Formula; Space group; Theory; Volume [Å^3/atom]
ZrTaN2; P-6m2; SevenNet-0 (machine-learned potential); 13.5